DFT results

formula, theory, C-H bond length in the transition state (breaking bond) [angstrom], "ν_imag of the transition state (magnitude, slab frozen) [cm-1]", net Bader charge of the adsorbate at the transition state [e], change in forward activation energy on including zero-point energy [eV]
the reaction CHCHCHCCH* → CHCCHCHC* + H* on Ru(10-11), rev-vdW-DF2, 1.61, 798, -1.04, -0.12